| crystal | space group | system | functional | remark | result |
|---|---|---|---|---|---|
| CuNa₂Sb | Cmcm | - | HSEsol | - | volume 24.1 Å3/atom |
| Mn₃SrO₆ | P3̄1m | - | r2SCAN | the magnetic order is undecided | highest magnetic moment on any atom 3.81 μB; magnetisation μ0M 0.00 T; FM stabilisation energy against the most favourable competing order -110.1 meV per magnetic atom |
| thallium(III) fluoride (TlF₃) | Pm3̄m | - | r2SCAN | - | K0 81 GPa |
| Au₅RhLa₃ | Amm2 | - | r2SCAN | - | modulus of elasticity in shear 13 GPa; elastic modulus 36 GPa |
| CrLi₂O₃ | Cmc2₁ | - | r2SCAN+U | - | calculated bandgap 1.40 eV |
| HP-bismuth oxide | P31c | compare: structure | RPBE against the same structure | - | relative energy ΔE_RPBE with respect to the trial's reported lower-energy structure 46 meV atom⁻¹ |
| TiPb₂O₄ | Imm2 | - | vdW-DF-cx | - | volume 14.3 Å3/atom |
| AlNaTe₂ | I4̄2d | - | HSE06 | - | calculated bandgap 3.13 eV |
| FeLiNa₂F₆ | P2₁/c | - | r2SCAN+U | - | formation energy from the elements -2.93 eV atom⁻¹ |
| Cs2CuAlP2 | P42/m | - | HSE06 | - | formation energy from the elements -0.52 eV atom⁻¹ |
| Al₁₁Mn₁₀Si₉ | P4 | double counting: fixed, kelvin: 600 | PBEsol+DMFT at 600 K with a fixed double counting | - | magnetic-ion character at the poorer band edge in DMFT, set to 0 if gapless or if a wide band determines the gap 0.0 %; mean long-time local moment on manganese in dynamical mean-field theory 0.2 μB |
| CrAl₃Fe₄O₁₂ | R3 | - | r2SCAN+U | - | calculated density 4.79 g/cm³ |